In5PdBa in #123
functional: DFT (r2SCAN)
plasma frequency: 5.30 eV
rms Fermi velocity: 9.02 ×10⁵ m/s
resistivity times mean free path: 16.4 ×10⁻¹⁶ Ω m²
lowest plasma frequency: 4.75 eV
highest plasma frequency: 5.56 eV
resistivity times mean free path along best axis: 14.9 ×10⁻¹⁶ Ω m²

Au2PdFe in #123
functional: DFT (r2SCAN)
plasma frequency: 6.04 eV
rms Fermi velocity: 7.01 ×10⁵ m/s
resistivity times mean free path: 10.8 ×10⁻¹⁶ Ω m²
lowest plasma frequency: 5.77 eV
highest plasma frequency: 6.17 eV
resistivity times mean free path along best axis: 9.59 ×10⁻¹⁶ Ω m²

Ce8C4O3 in #12
functional: DFT (r2SCAN)
plasma frequency: 2.71 eV
rms Fermi velocity: 2.30 ×10⁵ m/s
resistivity times mean free path: 21.5 ×10⁻¹⁶ Ω m²
lowest plasma frequency: 2.68 eV
highest plasma frequency: 2.75 eV
resistivity times mean free path along best axis: 21.0 ×10⁻¹⁶ Ω m²

InNi3La2Ge4 in #115
functional: DFT (r2SCAN)
plasma frequency: 3.94 eV
rms Fermi velocity: 5.00 ×10⁵ m/s
resistivity times mean free path: 17.2 ×10⁻¹⁶ Ω m²
lowest plasma frequency: 2.29 eV
highest plasma frequency: 4.54 eV
resistivity times mean free path along best axis: 13.3 ×10⁻¹⁶ Ω m²

AgIr2Y3 in #123
functional: DFT (r2SCAN)
plasma frequency: 4.47 eV
rms Fermi velocity: 5.76 ×10⁵ m/s
resistivity times mean free path: 15.5 ×10⁻¹⁶ Ω m²
lowest plasma frequency: 4.43 eV
highest plasma frequency: 4.55 eV
resistivity times mean free path along best axis: 15.3 ×10⁻¹⁶ Ω m²

PtRhNi4 in #123
functional: DFT (r2SCAN)
plasma frequency: 6.68 eV
rms Fermi velocity: 4.20 ×10⁵ m/s
resistivity times mean free path: 5.75 ×10⁻¹⁶ Ω m²
lowest plasma frequency: 5.87 eV
highest plasma frequency: 7.05 eV
resistivity times mean free path along best axis: 5.00 ×10⁻¹⁶ Ω m²

AgCuMg in #129
functional: DFT (r2SCAN)
plasma frequency: 7.80 eV
rms Fermi velocity: 11.4 ×10⁵ m/s
resistivity times mean free path: 9.62 ×10⁻¹⁶ Ω m²
lowest plasma frequency: 7.78 eV
highest plasma frequency: 7.81 eV
resistivity times mean free path along best axis: 9.16 ×10⁻¹⁶ Ω m²

In2Ba6OF in #225
functional: r²SCAN+rVV10
plasma frequency: 2.24 eV
rms Fermi velocity: 2.58 ×10⁵ m/s
resistivity times mean free path: 27.3 ×10⁻¹⁶ Ω m²

Sr4PdIn in C2/c
functional: DFT (r2SCAN)
plasma frequency: 1.92 eV
rms Fermi velocity: 2.96 ×10⁵ m/s
resistivity times mean free path: 42.8 ×10⁻¹⁶ Ω m²
lowest plasma frequency: 1.85 eV
highest plasma frequency: 2.04 eV
resistivity times mean free path along best axis: 40.7 ×10⁻¹⁶ Ω m²

PdIr2Y3 in #65
functional: DFT (r2SCAN)
plasma frequency: 5.13 eV
rms Fermi velocity: 7.45 ×10⁵ m/s
resistivity times mean free path: 14.3 ×10⁻¹⁶ Ω m²
lowest plasma frequency: 3.83 eV
highest plasma frequency: 5.85 eV
resistivity times mean free path along best axis: 11.3 ×10⁻¹⁶ Ω m²

PtLaSi in #109
functional: DFT (r2SCAN)
plasma frequency: 3.03 eV
rms Fermi velocity: 3.47 ×10⁵ m/s
resistivity times mean free path: 21.1 ×10⁻¹⁶ Ω m²
lowest plasma frequency: 2.64 eV
highest plasma frequency: 3.21 eV
resistivity times mean free path along best axis: 18.8 ×10⁻¹⁶ Ω m²

Zr4C2BiS in #187
functional: DFT (r2SCAN)
plasma frequency: 4.23 eV
rms Fermi velocity: 6.20 ×10⁵ m/s
resistivity times mean free path: 18.1 ×10⁻¹⁶ Ω m²
lowest plasma frequency: 2.31 eV
highest plasma frequency: 4.91 eV
resistivity times mean free path along best axis: 13.8 ×10⁻¹⁶ Ω m²